Computed values

Calculations on NaLiW2N2F8 in P-4m2 with PBE yield a magnetic moment of 0.00 μB per atom. Calculations on La2MgNi2 in P4/mbm with r2SCAN yield a magnetic moment of 0.00 μB per atom. Calculations on BaCa2Bi2 in Pnma with r2SCAN+rVV10 yield a magnetic moment of 0.00 μB per atom. With r2SCAN+rVV10, we obtain for LiSn in I41/amd a magnetic moment of 0.00 μB per atom. With r2SCAN+rVV10, we obtain for rock-salt silver(I) bromide a magnetic moment of 0.00 μB per atom. Calculations on BaNiO2 in Cmcm with r2SCAN yield a magnetic moment of 0.00 μB per atom. Calculations on LiScRhGe in F-43m with PBEsol yield a magnetic moment of 0.00 μB per atom. With r2SCAN+rVV10, we obtain for Ge2OF2 in P-1 a magnetic moment of 0.00 μB per atom. With r2SCAN, we obtain for thallium bismuth sulfide in R-3m a magnetic moment of 0.00 μB per atom. Calculations on CsTlSe in P63mc with r2SCAN yield a magnetic moment of 0.00 μB per atom. With PBE, we obtain for KBa2Au3 in P-3m1 a magnetic moment of 0.00 μB per atom. With r2SCAN, we obtain for Tl3FeI2F4 in P4/mmm a magnetic moment of 0.00 μB per atom. Calculations on Sr2(CO3)(SeO3) in P21/m with r2SCAN yield a magnetic moment of 0.00 μB per atom. Calculations on GeTe in Pnma with r2SCAN+rVV10 yield a magnetic moment of 0.00 μB per atom. Calculations on Li3Ir in Fm-3m with PBE yield a magnetic moment of 0.00 μB per atom. Calculations on Cs2GeI2Cl2 in Fmm2 with r2SCAN+rVV10 yield a magnetic moment of 0.00 μB per atom. Calculations on RbPN2 in Cmce with r2SCAN yield a magnetic moment of 0.00 μB per atom. Calculations on Sr3NiGe5 in P-62m with PBEsol yield a magnetic moment of 0.00 μB per atom. With r2SCAN, we obtain for In3Sn in Pm-3m a magnetic moment of 0.00 μB per atom. With r2SCAN, we obtain for ScMoRu2 in Fm-3m a magnetic moment of 0.00 μB per atom. Calculations on CsPd5TlTe2 in P4/mmm with r2SCAN+rVV10 yield a magnetic moment of 0.00 μB per atom. With r2SCAN+rVV10, we obtain for Tl5In(PO4)2 in P1 a magnetic moment of 0.00 μB per atom. Calculations on MgHfOs2 in Fm-3m with PBEsol yield a magnetic moment of 0.00 μB per atom. With r2SCAN+D4, we obtain for RhTe3 in Pnnm a magnetic moment of 0.00 μB per atom. Calculations on CaMg7B2 in P3m1 with r2SCAN yield a magnetic moment of 0.00 μB per atom. With r2SCAN+rVV10, we obtain for MgCdSi2As4 in I-4 a magnetic moment of 0.00 μB per atom. With r2SCAN, we obtain for Li3TmZn5 in P-3m1 (remark: 4f moments left out) a magnetic moment of 0.00 μB per atom. Calculations on Nb2Pd2Zn in I4/mmm with PBE yield a magnetic moment of 0.00 μB per atom. With r2SCAN, we obtain for PdTe5 in P2/m a magnetic moment of 0.00 μB per atom. With r2SCAN+rVV10, we obtain for KSnN in P63mc a magnetic moment of 0.00 μB per atom. With r2SCAN, we obtain for Pb2HoSbO6 in P21/c (remark: 4f moments left out) a magnetic moment of 0.00 μB per atom. With PBEsol, we obtain for PbZr3Se4 in P-6m2 a magnetic moment of 0.00 μB per atom.